Computed values

CaNd2SnC (P4/mmm, no. 123), (100) surface plane | RPBE (remark: on the CaNdC side of (100), nearest to C) | RPBE dissociative adsorption energy of N2 (adjacent fragments) -2.21 eV
CaThZr2Sb2 (Pmma, no. 51), (001) surface plane | RPBE (remark: on (001), next to Ca, Sb, Th and Zr) | RPBE dissociative adsorption energy of N2 (adjacent fragments) -0.40 eV